r²SCAN+rVV10 predicts that BaCu2Te2 [Pnma] has a field gradient Vzz (Ba) of -3.52 ×10²¹ V/m², a field gradient's asymmetry (Ba) of 0.43, a quadrupole coupling size (Ba) of 20.1 MHz and a highest NQR line (Ba) of 10.4 MHz.
r²SCAN predicts that NaY3SiS7 [P63] has a field gradient Vzz (Na) of 0.42 ×10²¹ V/m², a field gradient's asymmetry (Na) of 0.00, a quadrupole coupling size (Na) of 1.06 MHz, a highest NQR line (Na) of 0.531 MHz, a field gradient Vzz (Y) of -5.65 ×10²¹ V/m² and a field gradient's asymmetry (Y) of 0.49.
r²SCAN+rVV10 predicts that Rb2Sn2SeS2 [C2/m] has a field gradient Vzz (Rb) of -3.63 ×10²¹ V/m², a field gradient's asymmetry (Rb) of 0.54, a quadrupole coupling size (Rb) of 11.7 MHz, a highest NQR line (Rb) of 6.13 MHz, a field gradient Vzz (Sn) of -7.71 ×10²¹ V/m² and a field gradient's asymmetry (Sn) of 0.43.
r²SCAN+rVV10 gives Ac2Rh2I [P-6m2] a field gradient Vzz (Ac) of -0.46 ×10²¹ V/m², a field gradient's asymmetry (Ac) of 0.00, a field gradient Vzz (I) of 7.07 ×10²¹ V/m², a field gradient's asymmetry (I) of 0.00, a quadrupole coupling size (I) of 118 MHz and a highest NQR line (I) of 35.3 MHz.